Simulation summary

We ran r²SCAN+rVV10 on the etch step (*Ge)3GeH + H2O(g) → (*Ge)2GeH(OH) + *GeH (H2O breaking the Ge-Ge back bond) on H-Ge(111) surface with each top Ge atom singly terminated (1.25 nm² surface cell) and found that its ZPE correction to the activation energy from the adsorbed state is -0.09 eV, its zero-point correction to the barrier measured from the separated reactants is -0.06 eV, its zero-point energy term in the adsorption energy of the pre-reaction complex is 0.03 eV and its zero-point energy difference, product minus isolated reactants is 0.00 eV.
We ran r²SCAN+rVV10 on the reaction N-H* + SiH(NMe2)3 → N-SiH(NMe2)2* + HNMe2 (first ligand exchange) on NH2/H-terminated Si(100)-(2×1) (one of each per dimer, all NH2 on the same side of the dimer row) (1.18 nm² supercell) and found that its zero-point energy correction to the activation barrier from the adsorbed state is -0.05 eV, its zero-point vibrational energy (ZPVE) correction to the transition state energy with respect to the isolated reactants is -0.06 eV, its ZPE(adsorbed pre-reaction complex) − ZPE(separated reactants) is -0.01 eV and its ΔZPVE from isolated reactants to isolated products is 0.00 eV.
When the reaction SnH4(g) + H* → SnH3* + H2(g) (exchange with a surface group; the two bonds swap partners) at a surface Ge atom next to Ge on H-covered Si(001)-2×1 (2.36 nm² cell) is calculated with r²SCAN+rVV10, the zero-point energy correction to the activation energy from the adsorbed state is -0.01 eV, the difference in zero-point energy between the transition state and the separated reactants is 0.02 eV, the ZPE shift of the initial-state adsorption energy (before reaction) is 0.03 eV and the difference in zero-point energy between the separated products and the separated reactants (products minus reactants) is -0.08 eV.
We ran r²SCAN+rVV10 on the ligand transfer F* + AlCl2(CH3) → Cl* + AlFCl(CH3), which hands Cl to a top Si atom (originally bonded to 3 O and 1 F) on α-cristobalite SiO2(101) with 4.9 F per nm² (1.63 nm² cell) and found that its zero-point correction to the activation barrier from the adsorbed state is -0.01 eV, its ΔZPE‡ (separated reactants → TS) is 0.02 eV, its zero-point energy change upon adsorption prior to reaction is 0.03 eV and its reaction ZPE change, ΔZPE_rxn (separated products minus separated reactants) is -0.01 eV.